r2SCAN+rVV10 with HSE06 band edges gives Te3SeO8 (001) [P-1]/InGaP2 (100) [P-4m2] [zincblende (110)] a valence band lineup (film measured from the substrate) of -1.60 eV and a conduction band lineup (film measured from the substrate) of 0.54 eV.

r2SCAN+rVV10 with HSE06 band edges gives InGaP2 (100) [P-4m2] [zincblende (110)]/RuIn3 (101) [P42/mnm] a valence band lineup (film measured from the substrate) of -0.38 eV and a conduction band lineup (film measured from the substrate) of 0.84 eV.

r2SCAN+rVV10 with HSE06 band edges gives P-4m2 AlGaAs2(100) [zincblende (110)] on Pnma Sr3SiO(100) a valence band lineup (film measured from the substrate) of -1.32 eV and a conduction band lineup (film measured from the substrate) of -0.25 eV.

r2SCAN+rVV10 with HSE06 band edges predicts that cesium germanium iodide (11-20) [R3m]/arsenic triselenide (010) [P21/c] has a valence band lineup (film measured from the substrate) of 0.48 eV and a conduction band lineup (film measured from the substrate) of -0.41 eV.

r2SCAN+rVV10 gives germanium (110) [Fd-3m]/indium phosphide (110) [F-43m] a valence band lineup (film measured from the substrate) of 0.79 eV. Experimentally, the interface of Ge with InP has a valence band offset of 0.64 eV (Ge's edge is the higher, photoemission).

r2SCAN+rVV10 with HSE06 band edges gives tribarium silicate (110) [I4/mcm]/InGaSb2 (100) [P-4m2] [zincblende (110)] a valence band lineup (film measured from the substrate) of -2.59 eV and a conduction band lineup (film measured from the substrate) of 2.24 eV.

r2SCAN+rVV10 with HSE06 band edges gives tungsten disulfide (0001) [P63/mmc]/gadolinium scandate (110) [Pnma] (remark: 4f levels left out) a valence band lineup (film measured from the substrate) of 0.48 eV and a conduction band lineup (film measured from the substrate) of -4.30 eV.

r2SCAN+rVV10 with HSE06 band edges predicts that RuGe (100) [P213]/HgCdO2 (11-1) [C2/m] has a valence band lineup (film measured from the substrate) of 1.47 eV and a conduction band lineup (film measured from the substrate) of 0.17 eV.